DFT results

Formula & Symmetry & Case & Theory & Remark & O K-edge E0 (first inflection, FCH) [eV] & Position of the first O K-edge XANES peak (full core hole) [eV] & Photon energy of the most intense O 1s NEXAFS resonance with a full core hole [eV] \\
\hline
strontium rhodium oxide Sr2RhO4 & I4/mmm, #139 & element: O, hole: whole & r²SCAN, with a whole hole & may be 1 to 2 eV off in a magnet with no gap & 529.3 & 530.5 & 536.0 \\